First-principles data

Al$_5$Ni$_2$PtCo$_2$(1 1 0) (space group P4/mmm), thickness t = 4.0 Å by HSE06 → electronic density of states near the Fermi level (within about 0.2 eV) 0.380 states/eV per atom
WCrB$_2$ (space group I4$_1$md) by r²SCAN → electronic density of states near the Fermi level (within about 0.4 eV) 0.474 states/eV per atom, energy of mixing ΔE$_{mix}$ (reference states: CrB and WB, both in space group I41/amd) 7.023 meV atom⁻¹
Rh5NiIn6 (space group P2/m), (001) surface, 13.7 Å film by vdW-DF3-opt1 → theoretical band-gap energy 0.00 eV
AlGaZn$_2$Ca(1 0 0) (space group I-4m2), thickness t = 4.1 Å by HSE06 → electronic density of states near the Fermi level (within about 0.2 eV) 0.480 states/eV per atom
Ti$_3$ZrS$_4$Se$_4$, freestanding sheet by BLYP (remark: doubtful) → work function 5.06 eV
Ir$_2$ZrCa (space group P4/mmm), neutral Ca vacancy, pure-element reservoirs, 32-atom supercell by r2SCAN+SOC → ΔE$_f$ 3.04 eV
CsLiTeBr5Cl (space group P1) by PBEsol → average electron effective mass 1.58 m0
La2Ir4InAs3 (space group P-4m2), Ge substituting for As (8-fold site), 1 in 12 by r2SCAN-L (remark: doubtful: it includes the strain energy of another functional's geometry) → substitution energy E$_{sub}$ 0.01 eV